Computed values

Sr2InBi5 [Cmmm]; r2SCAN; volume: 31.7 Å³/atom